Calculated properties

r²SCAN+rVV10 with HSE06 band edges predicts that Fd-3m Ge(110) with an Amm2 KNbO3(010) overlayer has a band offset VBM(film) − VBM(substrate) of -3.64 eV and a band offset CBM(film) − CBM(substrate) of -1.02 eV. r²SCAN+rVV10 with HSE06 band edges gives R-3m RbLaO2(10-14) on Fd-3m Si(110), fit 4 a band offset VBM(film) − VBM(substrate) of -2.99 eV and a band offset CBM(film) − CBM(substrate) of 0.641 eV. r²SCAN+rVV10 with HSE06 band edges gives P63mc CdS(0001)B on R-3c Al2O3(0001), fit 2 a band offset VBM(film) − VBM(substrate) of 0.943 eV and a band offset CBM(film) − CBM(substrate) of -5.06 eV. r²SCAN+rVV10 with HSE06 band edges gives Pm-3m BaZrO3(100) with a Fd-3m Ge(100) overlayer a band offset VBM(film) − VBM(substrate) of 3.87 eV and a band offset CBM(film) − CBM(substrate) of -0.143 eV. r²SCAN+rVV10 with HSE06 band edges predicts that I41/a CaMoO4(101) with a P63mc ZnO(10-10) overlayer has a band offset VBM(film) − VBM(substrate) of 1.22 eV and a band offset CBM(film) − CBM(substrate) of -1.08 eV. r²SCAN+rVV10 with HSE06 band edges predicts that Cmc21 Rb2Se3(010) on P4mm BaTiO3(100) has a band offset VBM(film) − VBM(substrate) of 1.84 eV and a band offset CBM(film) − CBM(substrate) of 0.101 eV. r²SCAN+rVV10 with HSE06 band edges predicts that I-42d CuInS2(103) with a C2/m Ca3V2O8(201) overlayer has a band offset VBM(film) − VBM(substrate) of -2.84 eV and a band offset CBM(film) − CBM(substrate) of 0.969 eV. r²SCAN+rVV10 with HSE06 band edges predicts that P3121 B2O3(10-11) on Pm-3m BaSnO3(110), fit 2 has a band offset VBM(film) − VBM(substrate) of -0.967 eV and a band offset CBM(film) − CBM(substrate) of 4.96 eV. r²SCAN+rVV10 with HSE06 band edges gives Pca21 CoAsS(100) on Cmc21 Ca3Ti2O7(100), fit 2 a band offset VBM(film) − VBM(substrate) of 2.78 eV and a band offset CBM(film) − CBM(substrate) of 0.534 eV. r²SCAN+rVV10 with HSE06 band edges predicts that P63/mmc BaNiO3(11-20) on Fm-3m RbCl(100) has a band offset VBM(film) − VBM(substrate) of 0.486 eV and a band offset CBM(film) − CBM(substrate) of -2.61 eV. r²SCAN+rVV10 with HSE06 band edges gives Fd-3m Si(110) with a F-43m InSb(110) overlayer, fit 3 a band offset VBM(film) − VBM(substrate) of 0.279 eV and a band offset CBM(film) − CBM(substrate) of -0.748 eV. In experiments on the interface of Si with InSb, the valence band offset is 0 eV (in size, Si overlayer on InSb substrate, photoemission) and the conduction band offset is 0.94 eV (in size, (110) face, amorphous Si overlayer, photoemission). r²SCAN+rVV10 with HSE06 band edges predicts that P42/mnm ZnSb2O6(100) with a P42/mnm CoF2(100) overlayer has a band offset VBM(film) − VBM(substrate) of 1.11 eV and a band offset CBM(film) − CBM(substrate) of 3.27 eV. r²SCAN+rVV10 with HSE06 band edges gives Fddd RuAl2(001) with a R-3m Ba2PCl(0001) overlayer a band offset VBM(film) − VBM(substrate) of -0.661 eV and a band offset CBM(film) − CBM(substrate) of 0.561 eV. r²SCAN+rVV10 with HSE06 band edges predicts that I-42d CuInSe2(110) on I-42d CuGaSe2(110) has a band offset VBM(film) − VBM(substrate) of 0.0641 eV and a band offset CBM(film) − CBM(substrate) of -0.558 eV. r²SCAN+rVV10 with HSE06 band edges gives P-3m1 MgBe2N2(0001) with a P63/mmc GaSe(0001) overlayer a band offset VBM(film) − VBM(substrate) of -0.272 eV and a band offset CBM(film) − CBM(substrate) of -3.91 eV. r²SCAN+rVV10 with HSE06 band edges gives Pbcn BiVO4(010) with a P-31m BaSb2O6(10-11) overlayer a band offset VBM(film) − VBM(substrate) of -0.860 eV and a band offset CBM(film) − CBM(substrate) of 0.456 eV. r²SCAN+rVV10 with HSE06 band edges predicts that Pnma LaAsTe(101) with a F-43m InSb(100) overlayer has a band offset VBM(film) − VBM(substrate) of 0.532 eV and a band offset CBM(film) − CBM(substrate) of 0.166 eV. r²SCAN+rVV10 with HSE06 band edges predicts that Fd-3m Ge(100) with an I4/mmm Na4OI2(001) overlayer has a band offset VBM(film) − VBM(substrate) of -1.84 eV and a band offset CBM(film) − CBM(substrate) of 1.21 eV. r²SCAN+rVV10 with HSE06 band edges gives P42/mnm NiF2(100) with a R-3m SmSI(0001) overlayer (remark: 4f levels left out) a band offset VBM(film) − VBM(substrate) of 2.70 eV and a band offset CBM(film) − CBM(substrate) of -0.117 eV. r²SCAN+rVV10 with HSE06 band edges gives P42/mnm TiO2(110) with a P-6m2 GaSe(0001) overlayer a band offset VBM(film) − VBM(substrate) of 2.48 eV and a band offset CBM(film) − CBM(substrate) of 0.882 eV. r²SCAN+rVV10 with HSE06 band edges predicts that R-3c Al2O3(0001) with a R-3 BaSnF6(11-20) overlayer has a band offset VBM(film) − VBM(substrate) of -2.45 eV and a band offset CBM(film) − CBM(substrate) of -2.89 eV. r²SCAN+rVV10 with HSE06 band edges predicts that P63/mmc MoS2(0001) with a P4/nmm NdSF(001) overlayer, fit 2 (remark: 4f levels left out) has a band offset VBM(film) − VBM(substrate) of -1.30 eV and a band offset CBM(film) − CBM(substrate) of -0.690 eV. r²SCAN+rVV10 with HSE06 band edges gives P-421m BaSe3(001) with a Fd-3m Si(100) overlayer a band offset VBM(film) − VBM(substrate) of 1.31 eV and a band offset CBM(film) − CBM(substrate) of 0.568 eV. r²SCAN+rVV10 with HSE06 band edges gives F-43m ZnSe(110) on P4/nmm NdOBr(001), fit 2 (remark: 4f levels left out) a band offset VBM(film) − VBM(substrate) of 1.58 eV and a band offset CBM(film) − CBM(substrate) of -1.58 eV. r²SCAN+rVV10 with HSE06 band edges gives P42/mnm FeF2(001) on Fm-3m MgO(100), fit 2 a band offset VBM(film) − VBM(substrate) of 1.76 eV and a band offset CBM(film) − CBM(substrate) of -1.22 eV. r²SCAN+rVV10 with HSE06 band edges gives Fm-3m Li2S(111) on Fm-3m LiCl(100) a band offset VBM(film) − VBM(substrate) of 1.70 eV and a band offset CBM(film) − CBM(substrate) of -1.87 eV. r²SCAN+rVV10 with HSE06 band edges predicts that Pmc21 ScAlN2(110) [wurtzite (10-10)] on Pnnm In4Se3(010) has a band offset VBM(film) − VBM(substrate) of -1.60 eV and a band offset CBM(film) − CBM(substrate) of 1.99 eV. r²SCAN+rVV10 with HSE06 band edges gives I41/amd TiO2(112) on P63mc GaN(11-20) a band offset VBM(film) − VBM(substrate) of -1.28 eV and a band offset CBM(film) − CBM(substrate) of -0.890 eV. As measured, the interface of GaN with TiO2 has a valence band offset of 0.09 eV (GaN's edge is the higher, oxidised Ti film, XPS) and a conduction band offset of 0.34 eV (GaN's edge is the higher, oxidised Ti film, XPS). r²SCAN+rVV10 with HSE06 band edges predicts that R3m GeTe(11-20) with a P3121 Te(10-10) overlayer, fit 2 has a band offset VBM(film) − VBM(substrate) of 0.0688 eV and a band offset CBM(film) − CBM(substrate) of -0.225 eV. r²SCAN+rVV10 with HSE06 band edges predicts that Fd-3m Si(100) with a Fm-3m LiF(100) overlayer, fit 3 has a band offset VBM(film) − VBM(substrate) of -5.76 eV and a band offset CBM(film) − CBM(substrate) of 4.97 eV. r²SCAN+rVV10 with HSE06 band edges gives P4mm BaTiO3(100) with an I-42d ZnGeAs2(100) overlayer, fit 2 a band offset VBM(film) − VBM(substrate) of 2.75 eV and a band offset CBM(film) − CBM(substrate) of 0.491 eV. r²SCAN+rVV10 with HSE06 band edges gives Pbam PbZrO3(001) with a F-43m ZnTe(100) overlayer a band offset VBM(film) − VBM(substrate) of 1.56 eV and a band offset CBM(film) − CBM(substrate) of 0.0576 eV.